Computed values

ZnO, +1.5% (0001) biaxial strain by WC -> frequency of the lowest Γ-point optical mode (negative values denote imaginary frequencies) 110.2 cm⁻¹